Within r2SCAN+rVV10, a gain peak (mostly the umbrella of CH3 bonded to Al) in the infrared difference spectrum (after less before, reacting groups only, field normal to the surface, 20 cm-1 line width) of the step AlMe3 → AlMe2* + Me* on bare Ru(0001) surface (A_cell = 1.0 nm²) (remark: such values missed their lab check in r2SCAN+rVV10; the product may have lower forms) is found to have an ω_harm of 1195 1/cm.
The band of the Si-O stretch of OH bonded to Si (mixed with the bend of OH bonded to Si; motion of the slab's own bonds; the higher in wavenumber of 2 such; one mode per cell) at the reacting site before the step O-SiMe3* + SiH2(NEt2)2 → O-SiH2(NEt2)* + SiMe3(NEt2) (earlier: SiMe3(NMe2) binds at O-H and loses NMe2 as HNMe2) on Q³ α-cristobalite SiO2(101) surface (4.9 SiOH nm⁻²) (A_cell = 1.6 nm²) was studied in r2SCAN+rVV10 (remark: such values missed their lab check in r2SCAN+rVV10), where its ω_harm equals 952 1/cm.
The H_i–Al_Ge center in Ge-I (at the measured lattice, charge 0, Cs symmetry, local vibrational mode: the highest of 5, an asymmetric Ge-H-Al stretch) was studied in HSE (remark: the cell may be too small; rough, as the stretch pulls hard on its neighbours), where its harmonic wavenumber for a supercell of 64 lattice sites with single-k-point sampling equals 2044 1/cm.
Within GGA-PBEsol, the band of the wag of H bonded to Mo and Si (the lower in wavenumber of 2 such; one mode per cell) at the reacting site before the step SiH2Cl* → SiH2* + Cl* (earlier: SiH2Cl2 dissociates at its bond to Cl) on bare Mo(110) (1.1 nm² cell) (remark: such values missed their lab check in r2SCAN+rVV10) is found to have an ω_harm of 362 1/cm.